DFT results

## trigonal Al₂WO₆ (P3̄1m)
SCAN results
hole effective mass (harmonic mean over directions): 0.818 m0

## CaNbSbO6 (Cm)
MS1 results
remark: doubtful
hole effective mass (harmonic mean over directions): 2.624 m0